Computed values

With r²SCAN, we obtain for an In atom (bonded to 5 O; 3.84 Å from the defect) at interstitial H (charge +1; as a hydroxyl; nearest metals Zn at 2.7 Å, Zn at 2.7 Å, Zn at 2.7 Å, Zn at 3.5 Å and In at 3.8 Å) in low-density amorphous InGaZnO₄ (5.24 g/cm³) (remark: not checked against measurements; a learned potential made the glass; without the cell's charged background, about 0.2 eV higher per unit of positive charge; with the core hole its sign may differ) an initial-state contribution to the In 1s binding energy shift from the average over In atoms in the defect-free film of 0.08 eV and an In 1s BE shift (initial state only, same atom, defective minus pristine) of 0.01 eV.